First-principles data

| Compound | System | Functional | Remark | Most stable defect charge state with the Fermi energy at the amorphous Si₃N₄ valence-band edge [e] | Stable charge q with the Fermi energy at the amorphous Si₃N₄ conduction-band edge [e] |
|---|---|---|---|---|---|
| O vacancy near the SiO₂/Si₃N₄ interface | within a-SiO₂, 2.7 Å beyond interface 1, first shell of 2 Si | r²SCAN | one site in one model; shallow levels aren't counted | 2 | -1 |